Calculations on Cu3Zn(OH)6Cl2 (No. 166) with r2SCAN yield a net spin moment of 0.00 μB per atom.
With r2SCAN, we obtain for K2TaH7 (C2/c) a VB1–VB2 splitting of 0.04 eV.
Calculations on K2MnSnTe4 (I-42m) with r2SCAN+rVV10 yield a zz component of the K electric-field-gradient tensor in its principal axis system of 1.56 ×10²¹ V/m², a K quadrupolar asymmetry parameter ηQ of 0.08, an abs(CQ) for K of 2.27 MHz, a highest zero-field quadrupole resonance frequency of the K nuclei of 1.14 MHz, a zz component of the Mn electric-field-gradient tensor in its principal axis system of -1.15 ×10²¹ V/m² and a Mn quadrupolar asymmetry parameter ηQ of 0.00.
Calculations on YSc2Mg (No. 71) with r2SCAN yield a 4d-projected local density of states at the Fermi level per eV per yttrium atom of 1.35 and a 3d-projected local density of states at the Fermi level per eV per scandium atom of 1.38.
With r2SCAN, we obtain for Sc7Co2S2 (No. 44) a plasma frequency ωp of 1.43 eV, a vF,rms of 1.59 ×10⁵ m/s, a ρλ of 42.1 ×10⁻¹⁶ Ω m², a lowest Drude plasma frequency of 0.92 eV, a largest principal value of ωp of 2.07 eV and a resistivity × MFP along the best axis of 21.9 ×10⁻¹⁶ Ω m².
Calculations on Ti2SiAsTe2 (No. 115) with r2SCAN+rVV10 yield a bulk modulus K of 52 GPa.
Calculations on MgNi2AsO6 (No. 1) with r2SCAN+U yield an O 2p PDOS per atom integrated over occupied states of 5.1 and a DOS-weighted average of E − E_VBM over occupied O 2p states of -3.44 eV.
With r2SCAN, we obtain for CuAg2Zn9 (No. 2) a maximum ρλ over the transport axes of 16.6 ×10⁻¹⁶ Ω m².
Calculations on CaIn2Se4 (No. 63) with r2SCAN+rVV10 yield a VB1–VB2 splitting of 0.00 eV.
With r2SCAN, we obtain for La2YPt2AgIn3 (Amm2) a Pt 5d PDOS per atom integrated over occupied states of 9.0, a normalized first moment of the occupied Pt 5d projected density of states about EF of -3.25 eV, an Ag 4d PDOS per atom integrated over occupied states of 9.7, a normalized first moment of the occupied Ag 4d projected density of states about EF of -5.49 eV, an In 5s PDOS per atom integrated over occupied states of 1.2 and a normalized first moment of the occupied In 5s projected density of states about EF of -5.65 eV.
Calculations on K3Na2SiP3 (No. 64) with r2SCAN+rVV10 yield a zz component of the Si electric-field-gradient tensor in its principal axis system of 1.42 ×10²¹ V/m² and a Si quadrupolar asymmetry parameter ηQ of 0.93.
Calculations on Hg3CrSe2F6 (No. 164) with r2SCAN+U+rVV10 yield an average volume per atom of 18.4 Å³ per atom.
With r2SCAN, we obtain for Lu4AsS3 (I4/mmm) an electronic density of states at the Fermi level N(EF) of 0.36 per eV per atom.
With r2SCAN, we obtain for Nb2MoCo (P4/mmm) an absorptive part of the interband relative permittivity at 0.5 eV of 51, an absorptive part of the interband relative permittivity at 0.75 eV of 40, an absorptive part of the interband relative permittivity at 1 eV of 31, an absorptive part of the interband relative permittivity at 1.25 eV of 35, an absorptive part of the interband relative permittivity at 1.5 eV of 37 and an absorptive part of the interband relative permittivity at 2 eV of 41.
With r2SCAN, we obtain for GdMoC2 (No. 62) a Mo–C nearest-neighbor distance of 2.06 Å and a Gd–C nearest-neighbor distance of 2.47 Å.
Calculations on Ti6Mn5Au (Immm) with r2SCAN yield an E_form of -0.18 eV/atom.